First-principles data

compound & space group & system & method & lowest optical phonon at the zone centre (negative if imaginary) [cm⁻¹] \\
\hline
SrCaTa$_2$O$_6$ & I-42m & - & SevenNet-0 (machine-learned potential) & -81.97 \\
P & Cmce & biaxial ε$_∥$ = +2.4%, (010) plane & PBE+D3(BJ) & 104.6 \\
MgSnAs2 & R3m & - & SevenNet-0 (machine-learned potential) & 54.64 \\
InGaP2 & P3m1 & - & PBEsol & 58.92 \\